Simulation summary

DFT-HSE06 gives the neutral Y vacancy in YAuBi2 (space group #123) (32-atom supercell, elemental reference states) (remark: doubtful: it includes the strain energy of another functional's geometry) a formation enthalpy of 2.25 eV. rev-vdW-DF2 gives the neutral Si vacancy in SrSi2-type BaSi2 (48-atom cell, Ba-rich growth conditions) (remark: doubtful: it includes the strain energy of another functional's geometry) a formation enthalpy of 0.40 eV.